DFT results

* VNbSi(001) (space group Pnma), 7.9 Å thick film: HSEsol (remark: doubtful: the average over energy may be far from the value at the Fermi level itself, and can even change the other way) density of states within about 0.2 eV of the Fermi energy 0.413 states/eV per atom
* AuNb(100) (space group Cmme), 5.4 Å thick film: r²SCAN density of states within about 0.2 eV of the Fermi energy 0.714 states/eV per atom
* LaAgAl4Ge2 (lanthanum silver aluminum germanide) (space group R-3m, No. 166): HSE density of states within about 0.2 eV of the Fermi energy 0.183 states/eV per atom
* NbTa$_{2}$ZrN$_{4}$(110) (space group P4mm), 4.4 Å thick film: HSE density of states within about 0.2 eV of the Fermi energy 0.339 states/eV per atom
* CuIr$_{8}$(100) (space group I4/mmm), 8.1 Å thick film: HISS density of states within about 0.2 eV of the Fermi energy 0.745 states/eV per atom
* BiPd$_{2}$Ca$_{2}$(100) (space group P4/mbm), 7.8 Å thick film: v2-sregTM (remark: doubtful) density of states within about 0.2 eV of the Fermi energy 0.352 states/eV per atom
* AgY$_{2}$Se(110) (space group Cmcm), 11.7 Å thick film: optB86b-vdW density of states within about 0.2 eV of the Fermi energy 0.771 states/eV per atom
* NiMgN (space group P4/mmm): r²SCAN density of states within about 0.2 eV of the Fermi energy 0.415 states/eV per atom, average Fermi velocity 4.210 10⁵ m/s, spin polarization near the Fermi level -20.95 %, Hill shear modulus 74.08 GPa, E$_{VRH}$ 188.3 GPa, C11 194.1 GPa